Formula; Space group; Method; Result
HfPdAu2; Pmmn; r2SCAN meta-GGA; "Hf-5d N(E_F) per eV per Hf atom 0.66; Pd-4d N(E_F) per eV per Pd atom 0.13; Au-5d N(E_F) per eV per Au atom 0.11"
tetragonal Ta-Ni-Zn compound TaNi₃Zn₂; P4/mmm; r2SCAN meta-GGA; "Ta-5d N(E_F) per eV per Ta atom 0.80; Ni-3d N(E_F) per eV per Ni atom 0.53; Zn-3d N(E_F) per eV per Zn atom 0.008"